DFT results

1. zinc-blende gallium phosphide (F-43m), (V_Ga–Cd_Ga) defect complex, charge -2, atom: Cd with 4 P at 2.50 to 2.76 Å, part of the defect: HSE06 ΔSCF on r²SCAN geometries (remark: such values missed their lab check, which had only other elements; one k-point can split like atoms by about 0.3 eV) Cd 3d binding energy minus that of cadmium substituting for gallium in charge state -1 0.15 eV